* one Sr atom on suspended graphene containing a single C vacancy: r²SCAN+rVV10 (remark: not checked against measurements) through-plane migration barrier across the sheet from the landing site 7.18 eV
* single Pt atom on a freestanding 1L graphene sheet with no defects: HSE06+rVV10 on r²SCAN+rVV10 geometries (remark: not checked against measurements) through-plane migration barrier across the sheet from the landing site 9.92 eV
* single Co atom on free-standing graphene with a double vacancy in its 555-777 reconstruction: HSE06+rVV10 on r²SCAN+rVV10 geometries (remark: not checked against measurements) through-plane migration barrier across the sheet from the landing site 3.05 eV
* one Au atom adsorbed on 6% biaxially tensile-strained free-standing pristine monolayer h-BN: r²SCAN+rVV10 (remark: not checked against measurements) through-plane migration barrier across the sheet from the landing site 5.61 eV
* Cs atom adsorbed on free-standing graphene containing a divacancy with 4 O-for-C substitutions around its edge: RPBE on r²SCAN+rVV10 geometries (remark: not checked against measurements) through-plane migration barrier across the sheet from the landing site 5.72 eV
* one Ag atom on free-standing graphene with a 21.8° tilt boundary of pentagons and heptagons: rev-vdW-DF2 on r²SCAN+rVV10 geometries (remark: not checked against measurements) through-plane migration barrier across the sheet from the landing site 7.43 eV
* one Nb atom on free-standing pristine monolayer 1T-ZrS2: HSE06+rVV10 on r²SCAN+rVV10 geometries (remark: not checked against measurements) through-plane migration barrier across the sheet from the landing site 2.59 eV
* one Ti atom on free-standing pristine monolayer 1H-WSe2, at 6% biaxial tension: rev-vdW-DF2 on r²SCAN+rVV10 geometries (remark: not checked against measurements; may not be converged; a trap on the path costs more to leave; the highest hop lies on one face, not in the crossing; assumes that the spin changes freely) through-plane migration barrier across the sheet from the landing site 0.48 eV
* one F atom on free-standing monolayer h-BN with a four-atom hole (one N and its three neighbours) whose 6 rim atoms are replaced by O: HSE06-D3(BJ) on r²SCAN+rVV10 geometries (remark: r2SCAN+rVV10 missed the one such barrier measured; partly strain, at r2SCAN+rVV10's lattice constant) through-sheet diffusion barrier measured from the landing position 1.49 eV, transition-state energy for permeation relative to the free atom 0.11 eV, energy relative to ½ F2 (at the transition state for passing through) 0.87 eV, energy relative to an adatom on the pristine sheet (at the transition state for passing through) 1.20 eV
* Sn atom adsorbed on free-standing graphene containing a divacancy with 4 O-for-C substitutions around its edge: HSE06+rVV10 on r²SCAN+rVV10 geometries (remark: not checked against measurements) through-plane migration barrier across the sheet from the landing site 1.92 eV
* lone Ta atom on a substrate-free pristine InSe single layer: HSE06+rVV10 on r²SCAN+rVV10 geometries (remark: not checked against measurements; the atom pulls one of the sheet's from its place) through-plane migration barrier across the sheet from the landing site 0.92 eV
* one Hf atom on unsupported 1H-MoS2 monolayer with three S columns removed around a single ring: RPBE on r²SCAN+rVV10 geometries (remark: not checked against measurements; assumes that the spin changes freely; leaving the opening costs more) through-plane migration barrier across the sheet from the landing site 2.95 eV
* one Na adatom on free-standing monolayer 1H-MoS2 with two S vacancies, one per face at the closest possible separation, under 2% biaxial tensile strain: RPBE on r²SCAN+rVV10 geometries (remark: not checked against measurements) through-plane migration barrier across the sheet from the landing site 5.27 eV
* single Zr atom on a freestanding h-BN sheet, one layer thick, with one B atom removed: rev-vdW-DF2 on r²SCAN+rVV10 geometries (remark: not checked against measurements; leaving the opening costs more) through-plane migration barrier across the sheet from the landing site 2.10 eV
* isolated Cr atom on substrate-free 1H-MoTe2 single layer with a through-thickness Te divacancy, one Te atom missing from each face at the same lateral site: HSE06+rVV10 on r²SCAN+rVV10 geometries (remark: not checked against measurements; assumes that the spin changes freely; leaving the opening costs more) through-plane migration barrier across the sheet from the landing site 1.12 eV
* lone Pb atom on free-standing defective graphene with a two-atom vacancy: r²SCAN+rVV10 (remark: not checked against measurements; a trap on the path costs more to leave; the highest hop lies on one face, not in the crossing; leaving the opening costs more) through-plane migration barrier across the sheet from the landing site 0.34 eV
* one Se atom on free-standing monolayer h-BN with a divacancy: rev-vdW-DF2 on r²SCAN+rVV10 geometries (remark: r2SCAN+rVV10 missed the one such barrier measured; bonds of the sheet break open; only between two bound sites, not for getting free; leaving the opening costs more; partly strain, at r2SCAN+rVV10's lattice constant) through-sheet diffusion barrier measured from the landing position 0.45 eV
* single Pt atom on freestanding pristine monolayer 1T-SnS2: rev-vdW-DF2 on r²SCAN+rVV10 geometries (remark: not checked against measurements) through-plane migration barrier across the sheet from the landing site 2.25 eV
* Sn adatom on free-standing 1L 1H-MoTe2 with one top-face Te atom exchanged for O: HSE06+rVV10 on r²SCAN+rVV10 geometries (remark: not checked against measurements; from below, a trap on the path costs more to leave; assumes that the spin changes freely) energy barrier for penetration through the sheet from above, measured from the landing site 2.73 eV, penetration barrier from below, relative to the landing site 2.02 eV
* one Zn atom on a perfect, vacancy-free 1H-TaS2 ML sheet (freestanding): r²SCAN+rVV10 on rev-vdW-DF2 geometries (remark: not checked against measurements; noisy, as this method makes the sheet falsely magnetic) through-plane migration barrier across the sheet from the landing site 3.47 eV
* one titanium atom on free-standing monolayer 1H-WS2 with a vacancy of one tungsten and three of its sulfur neighbours (cut from the upper face): HSE06+rVV10 on r²SCAN+rVV10 geometries (remark: not checked against measurements; leaving the opening costs more) energy barrier for penetration through the sheet from above, measured from the landing site 0.07 eV, penetration barrier from below, relative to the landing site 0.10 eV, ΔE‡ for passage through the sheet from the most stable site 0.16 eV
* Al/h-BN (one Al atom, pristine unsupported monolayer): r²SCAN+rVV10 (remark: not checked against measurements) through-plane migration barrier across the sheet from the landing site 5.69 eV
* lone Sn atom on a substrate-free pristine GaS single layer: rev-vdW-DF2 on r²SCAN+rVV10 geometries (remark: not checked against measurements; assumes that the spin changes freely) through-plane migration barrier across the sheet from the landing site 1.75 eV
* one Cs atom on free-standing monolayer h-BN with a single B vacancy whose 3 rim atoms are replaced by O: HSE06+rVV10 on r²SCAN+rVV10 geometries (remark: not checked against measurements) through-plane migration barrier across the sheet from the landing site 7.54 eV